Computed values

formula & case & functional & remark & result \\
\hline
a shorted capacitor of polar (Pca21) Hf0.5Zr0.5O2 (111) between Rh(111) electrodes & 6 cation planes thick, ordered alloy, fcc Rh strained to fit the film, abrupt single-domain model, polarization counted from cubic fluorite, with 1/2 N added for each outermost cation at its top interface, polarized away from the top interface, at the interface that the polarization points away from & r2SCAN+rVV10 & not checked against measurements & areal density of Hf(film)–Rh(electrode) contacts 8.8 per nm²; minimum distance between Hf in the film and Rh in the electrode 3.22 Å; average length of interfacial contacts between Hf atoms of the film and Rh atoms of the electrode 3.45 Å; areal density of Zr(film)–Rh(electrode) contacts 8.8 per nm²; minimum distance between Zr in the film and Rh in the electrode 3.39 Å; average length of interfacial contacts between Zr atoms of the film and Rh atoms of the electrode 3.54 Å \\
Zr-doped Σ27(115)[1$\bar{1}$0] STGB in fcc Cu & substituting on the most compressed Cu site, one solute atom per 1.00 nm² & r2SCAN & this method missed its lab check & E$_{seg}$ relative to a substitutional site in bulk Cu (negative if bound) 0.46 eV \\
alpha-quartz silicon(IV) oxide & S$_\text{O}$–H$_\text{i}$ complex, charge 0, spin 1/2, about C1 symmetry, nucleus: S with 2 Si at 2.08 to 2.09 Å and 1 H at 2.21 Å, part of the defect, 2.21 Å from the atom with the most spin & r2SCAN on HSE06 geometries & this charge is never the stable one; the sign means little, as η is near 1 & C$_Q$(³³S) -15.7 MHz \\
clean GaN(10$\bar{1}$0) surface & surface Ga atom (bonded to 3 N, and to F of the adsorbate; 0.1 Å below the adsorbate-free surface's top heavy atom) beside intact adsorbed XeF2, coverage 1.01 per nm² & PBEsol ΔSCF on r2SCAN+rVV10 geometries & its lab check passed, but had no case like this; its calibration, in a metal, may not carry over; at best metastable, as a reacted form is lower & Ga 2p3/2 binding energy (referenced to the vacuum level of the adsorbate-free surface, calibrated to one measured line) 1121.78 eV \\